DFT results

## Rh3Ge2Si [P1]
RPBE results
remark: +0.48 eV on another face
RPBE adsorption energy of O: 0.25 eV

## Rh$_{3}$S$_{8}$(02$\bar{2}$1) slab [R$\bar{3}$], slab: large
RPBE results
RPBE adsorption energy of O: 0.68 eV

## tetragonal spinel CuMn$_{2}$O$_{4}$(110) slab
RPBE results
RPBE adsorption energy of O: 1.95 eV
RPBE adsorption energy of Cl: -0.14 eV
difference in energy of adsorption (O minus Cl) at the GGA-RPBE level: 2.09 eV

## Fe5Ga3 [Cmmm], (221) surface
RPBE results
RPBE adsorption energy of O: -0.18 eV
RPBE adsorption energy of C: 2.21 eV
difference in energy of adsorption (C minus O) at the GGA-RPBE level: 2.395 eV

## Fe$_{3}$GaSi$_{2}$(10$\bar{1}$0) slab [P6/mmm]
RPBE results
RPBE adsorption energy of O: -0.215 eV

## Ta$_{3}$GaC$_{2}$(0001) slab [P6$_{3}$/mmc], slab: large
RPBE results
RPBE adsorption energy of O: -2.012 eV

## hexagonal close-packed Al(0001) slab
RPBE results
RPBE adsorption energy of O: -1.631 eV

## Hf$_{2}$Al(110) slab [I4/mcm], slab: large
RPBE results
RPBE adsorption energy of O: -3.07 eV

## GdCo2B2C [I4/mmm], (112) surface
RPBE results
RPBE adsorption energy of O: -1.146 eV

## PdSnSe2 [Pbcm], (100) surface, slab: large
RPBE results
RPBE adsorption energy of O: 1.19 eV
E$_{ads}$ of CO (RPBE): -0.03 eV
RPBE ΔΔE_ads (O − CO): 1.22 eV

## InSbSe [Pm], (010) surface
RPBE results
RPBE adsorption energy of O: 0.97 eV
E$_{ads}$ of CO (RPBE): -0.07 eV
RPBE ΔΔE_ads (O − CO): 1.04 eV

## Y$_{2}$GaAs(010) slab [Cmcm]
RPBE results
RPBE adsorption energy of O: -1.62 eV
E$_{ads}$ of CO (RPBE): -1.08 eV
RPBE ΔΔE_ads (O − CO): -0.53 eV

## Tb$_{4}$GeSi$_{3}$(001) slab [Pmm2]
RPBE results
RPBE adsorption energy of O: -1.47 eV

## Nb2S [C2/m], (001) surface
RPBE results
RPBE adsorption energy of O: -0.75 eV

## ScIr$_{5}$(131) slab [Cmmm]
RPBE results
RPBE adsorption energy of O: -0.17 eV
E$_{ads}$ of CO (RPBE): -2.05 eV
RPBE ΔΔE_ads (O − CO): 1.88 eV

## BaInBi [Pnma], (101) surface
RPBE results
remark: relaxed again to a b axis 9% longer than its try's
RPBE adsorption energy of O: -0.84 eV
E$_{ads}$ of CO (RPBE): -0.34 eV
RPBE ΔΔE_ads (O − CO): -0.50 eV